Computed values

Sr8Te3SeH8 (C2/m); BEEF-vdW (remark: doubtful: it includes the strain energy of another functional's geometry); E_mix (ref. Sr₂TeH₂ and Sr₂SeH₂, both I4/mmm) 5.320 meV/atom